Calculated properties

[DFT-LDA] ReGe2 (C2/m): bulk modulus = 183 GPa
[DFT (r2SCAN)] Hf9Ta7N24 (C2): bulk modulus = 253 GPa
[r2SCAN+rVV10] lead pyrotantalate (C2/c, monoclinic): bulk modulus = 97 GPa
[r2SCAN+U] cryolite-type Na3CuF6 (P21/c, monoclinic): bulk modulus = 55 GPa
[DFT (r2SCAN)] Hg2Al2S5 (C2): bulk modulus = 39 GPa
[DFT (r2SCAN)] LiBaMgAlGeN4 (I-4): bulk modulus = 114 GPa
[DFT (r2SCAN)] hafnium(IV) nitride (Pnma, orthorhombic): bulk modulus = 219 GPa; vs experimental value: Hf3N4 (cubic (c-Hf3N4), I-43d): bulk modulus 227 GPa
[r2SCAN+rVV10] TlDy4In3Se8 (R-3m, rhombohedral): bulk modulus = 44 GPa
[DFT (r2SCAN)] MnNb3O4 (Pm-3n, cubic): bulk modulus = 211 GPa
[r2SCAN+rVV10] Na2ScInS4 (R-3m): bulk modulus = 57 GPa
[DFT (r2SCAN)] HfZrTiSi4SbSe (Cmcm, orthorhombic): bulk modulus = 78 GPa
[DFT (r2SCAN)] GaSb3O6 (P-1, triclinic): bulk modulus = 30 GPa